PBEsol run on Ca2Pt2In (C2/c) finished: DOS within ~0.2 eV of EF = 0.374 states/eV per atom